Formula & Space group & System & Method & Average electron effective mass [m₀] \\
\hline
NaAg3Li4S4 & P-43m & - & PBE & 0.20 \\
Sn3S2Se4 & R3 & sheet, 2 layers & PBE & 0.33 \\